r2SCAN meta-GGA run on scandium nitride Sc7N [P63/mmc] (remark: the magnetic order is undecided) finished: largest atomic moment = 0.44 μB, magnetisation = 0.21 T, size of the spin polarisation at Fermi level = 2 %, lead of parallel spins over the best other order = 0.0 meV per magnetic atom
r2SCAN meta-GGA run on MnB3 [C2/m] finished: largest atomic moment = 0.67 μB, magnetisation = 0.00 T, size of the spin polarisation at Fermi level = 0.00 %, lead of parallel spins over the best other order = -10 meV per magnetic atom